Computed values

CsDyZnSe3 [Cmcm]; r2SCAN; shear modulus 17 GPa; Young's modulus (Y) 42 GPa
zircon lutetium orthovanadate; r2SCAN+rVV10; shear modulus 59 GPa; Young's modulus (Y) 157 GPa
PrN2 [C2/c]; r2SCAN; shear modulus 48 GPa; Young's modulus (Y) 124 GPa
Ba2ZnPoO6 [Fm-3m]; r2SCAN; shear modulus 58 GPa; Young's modulus (Y) 151 GPa
MnV2(PO4)2 [P21/c]; r2SCAN+U; shear modulus 50 GPa; Young's modulus (Y) 127 GPa
CoSi4 [P4/mmm]; PBEsol; shear modulus 89 GPa; Young's modulus (Y) 224 GPa
La2BiS [R-3m]; r2SCAN+rVV10; shear modulus 37 GPa; Young's modulus (Y) 93 GPa
Fe4NiSn4 [C2/m]; r2SCAN; shear modulus 32 GPa; Young's modulus (Y) 84 GPa
bixbyite-type ferric oxide; r2SCAN+U; shear modulus 83 GPa; Young's modulus (Y) 219 GPa; vs measured: Fe2O3 (hematite, R-3c): shear modulus 95.2 GPa, Young's modulus 200 GPa (approximate)
epsilon-molybdenum trioxide; r2SCAN+U; shear modulus 39 GPa; Young's modulus (Y) 90 GPa
AgS [Pbca]; r2SCAN+rVV10; shear modulus 14 GPa; Young's modulus (Y) 39 GPa
Ti2CBi [R-3m]; r2SCAN+rVV10; shear modulus 49 GPa; Young's modulus (Y) 129 GPa
Na2S2O7 [P-1]; r2SCAN; shear modulus 13 GPa; Young's modulus (Y) 33 GPa
Ni7In4Ge3 [P6/m]; r2SCAN; shear modulus 46 GPa; Young's modulus (Y) 123 GPa
In4Nb7Mo5O24 [Amm2]; r2SCAN; shear modulus 38 GPa; Young's modulus (Y) 99 GPa
Ca9Sb2(BO3)3As [P63/mmc]; r2SCAN; shear modulus 46 GPa; Young's modulus (Y) 113 GPa
CaRh(OH)Te2 [P3m1]; r2SCAN+rVV10; shear modulus 30.7 GPa; Young's modulus (Y) 79.6 GPa
CuMgSe4O10 [P-1]; r2SCAN+U+rVV10; shear modulus 20 GPa; Young's modulus (Y) 49 GPa
tetragonal germanium arsenide; r2SCAN; shear modulus 43 GPa; Young's modulus (Y) 108 GPa
Tl4RhRu3O14 [Pmma]; r2SCAN; shear modulus 79 GPa; Young's modulus (Y) 207 GPa
Ca3Zn2Ge3 [Cmcm]; r2SCAN; shear modulus 42 GPa; Young's modulus (Y) 101 GPa
CdSc8In22TcS48 [R3]; r2SCAN; shear modulus 29 GPa; Young's modulus (Y) 77 GPa
Mn2Sc3AlO8 [P21/m]; r2SCAN+U; shear modulus 61 GPa; Young's modulus (Y) 158 GPa
TiPtSi [F-43m]; r2SCAN; shear modulus 78 GPa; Young's modulus (Y) 203 GPa
Y2IrSi [Amm2]; r2SCAN; shear modulus 32 GPa; Young's modulus (Y) 86 GPa
Hf6Ti3C2N6 [P-31m]; r2SCAN; shear modulus 157 GPa; Young's modulus (Y) 388 GPa
Ni5Al2O8 [C2/m]; r2SCAN+U; shear modulus 112 GPa; Young's modulus (Y) 284 GPa
Rh2Pd2Be3 [I4mm]; LDA; shear modulus 105 GPa; Young's modulus (Y) 273 GPa
Mg3Nb6O11 [P-3m1]; r2SCAN; shear modulus 95.1 GPa; Young's modulus (Y) 246 GPa
Mo6ZnGa5C3 [Cmc21]; r2SCAN; shear modulus 86 GPa; Young's modulus (Y) 219 GPa
Co2AuSe4 [Fd-3m]; r2SCAN+rVV10; shear modulus 29 GPa; Young's modulus (Y) 80 GPa
Ga4BN5 [P-4m2]; r2SCAN; shear modulus 41 GPa; Young's modulus (Y) 114 GPa